DFT (r2SCAN) gives AlBN2 in Pmc21 (P = 2 GPa) a computed min. direct gap of 5.285 eV.
PBEsol0 predicts that In4As3Sb in R3m (-1.5% biaxial strain in the (0001) plane, other dimensions held) has a computed min. direct gap of 0.306 eV.
DFT (LDA) gives PtCa2Se in P4/mmm a computed min. direct gap of 0.981 eV.
hybrid DFT (HSE06) gives ZnCaSi2N4 in I-4 a computed min. direct gap of 4.507 eV.
hybrid DFT (HSE06) predicts that SiC (silicon carbide) in P42/mnm (ε_[100] = -3%, uniaxial) has a computed min. direct gap of 3.537 eV. Measurements on unstrained SiC (cubic, F-43m) find a smallest direct gap of 6.0 eV (300 K).
RS-DDH gives AlAs (aluminum arsenide) ([001]–[110] shear strain: +1.5%) a computed min. direct gap of 2.730 eV. Experiment gives unstrained AlAs (F-43m) a smallest direct gap of 3.01 eV (300 K).
OFR2 predicts that BaCO3 in R3m (-1% biaxial strain in the (0001) plane) has a computed min. direct gap of 4.754 eV.
r2SCAN0 predicts that AlSiTe3 in C2/m has a computed min. direct gap of 2.652 eV.